At the r2SCAN+rVV10 with HSE06 band edges level, zinc-blende ZnTe(110) on top of cubic GaSb(110) shows a valence band lineup (ZnTe measured from GaSb) of -0.77 eV. In experiments on the interface of GaSb with ZnTe, the valence band offset is 0.34 eV (in size, crystalline ZnTe on GaSb(110), photoemission).
At the HSE06 level, I-42d CdSnAs2(100) on F-43m InAs(100), fit 3 (remark: not checked against measurements) shows a valence band lineup (CdSnAs2 measured from InAs) of 0.09 eV and a conduction band lineup (CdSnAs2 measured from InAs) of -0.01 eV.